Simulation summary

Task: estimate the RPBE//rev-vdW-DF2 result for the reaction Mo((CH3)3CN)2(N(CH3)2)2* → Mo((CH3)3CN)2(CH3NCH2)(N(CH3)2)* + H* on Mo(110) precovered with 24.0 B per nm² (A = 1.75 nm²) (remark: the barrier may be too high, as the path starts above the reactants' lowest state; the search may have missed a lower arrangement of the layer).
Answer: activation barrier from the adsorbed reactant 1.65 eV, reverse activation barrier from the separately adsorbed products 0.97 eV and energy of the transition state relative to the gas-phase reactant 0.60 eV

Task: estimate the r2SCAN+rVV10//rev-vdW-DF2 result for splitting of Ru(C2H5)(CO)* into co-products Ru(C2H5)* and CO* on the (10-15) face of ruthenium (remark: the same calculation in rev-vdW-DF2 missed its lab check).
Answer: activation barrier from the adsorbed reactant 0.13 eV

Task: estimate the r2SCAN+rVV10//rev-vdW-DF2 result for the reaction Rh(C2H4)2(Cp)* → Rh(C2H4)(Cp)* + C2H4* on Rh(111) precovered with 3.8 NH per nm² (A = 1.57 nm²) (remark: the same calculation in rev-vdW-DF2 missed its lab check on clean surfaces' barriers; only an estimate, as no saddle converged; the slab's lower magnetic state isn't used).
Answer: activation barrier from the adsorbed reactant 1.21 eV and energy of the transition state less that on the clean surface, both relative to the gas 0.20 eV